Crystal  System  Theory  Remark  Result
amorphous indium-zinc oxide (2:1 In:Zn)  O atom (of a hydroxyl; neighbours In at 2.25 Å (which has 6 O), In at 2.29 Å (6 O), In at 2.30 Å (6 O); H at 0.983 Å; 0.98 Å from the defect) at interstitial H (charge +1; as a hydroxyl; nearest metals Zn at 2.4 Å, In at 2.5 Å, In at 2.6 Å, In at 2.7 Å and Zn at 2.8 Å), 1 eV broadening applied, energy calibrant: measured ZnO peak  LAK with a full core hole on r²SCAN geometries  such values missed their lab check; a learned potential made the glass  O K-edge absorption threshold (taken at a cross-section of 0.25 Mb) 533.65 eV; O K-edge absorption centroid position in the 528–548 eV window 538.96 eV; location of the 1st of 3 maxima in the O K-edge absorption cross-section 535.5 eV; hν at the 2nd of 3 O K-edge absorption maxima 537.3 eV; O K-edge XANES peak position (peak 3 of 3) 544.7 eV
interstitial O in the Al2O3/Ge(001) interface region  1.5 Å into the Ge from interface 2, the lower (001) face of Ge against Al2O3, bonded to 2 Ge at charge 0, bonded to 1 Al + 2 Ge at charge -2, Fermi level at the VBM of Ge, against O2 molecules  HISS  one site in one model; not converged with the cell's size; not checked against measurements  formation energy (q = 0) -2.49 eV; formation energy (q = -1) -0.91 eV